First-principles data

At the HSE06 level, Ni substituting for Co in TaMnCoGa (space group F-43m) (1 in 8) shows a computed maximum gap around the Fermi energy of 0.817 eV and a computed energy gap between occupied and unoccupied states of 0.000 eV.
According to PBEsol, the (001) face of ScTiNi (space group Pnma) (14.7 Å film) has a density of states within about 0.2 eV of the Fermi energy of 1.042 states/eV per atom.
At the LDA+SOC level, the (11-20) surface of BeHgS2 (space group R3m) (3.7 Å film) shows an ionization potential (IP) of 6.46 eV.
At the LDA level, the (010) face of Au4ZnGe (space group Fddd) (11.3 Å film) shows a density of states within about 0.2 eV of the Fermi energy of 0.400 states/eV per atom.